First-principles data

Compound, Symmetry, System, Method, Remark, Result
InGaZnO4 (indium gallium zinc oxide), P2/m, "Ga vacancy complexed with interstitial H, Ga and Zn ordered in rows, charge -2, Cs symmetry, local vibrational mode: the highest of 3, mainly a stretch of O-H", RPBE at r2SCAN's lattice, -, harmonic vibrational frequency 3275 1/cm
MgCp2 adsorbed on amorphous SiO2 with 4.1 OH per nm², -, "non-dissociative adsorption, θ = 0.69 nm⁻²", r2SCAN+rVV10, "partly dissociated, with a bond stretched by over 18%; one small patch, and a learned potential made the glass; the surface is metastable, as it has a lower form", surface deformation energy 0.73 eV; adsorbate strain energy (distortion/interaction analysis) 1.41 eV; adsorbate-surface interaction energy relative to the deformed fragments -3.05 eV; nonlocal correlation contribution to the adsorption energy (dispersion) -0.47 eV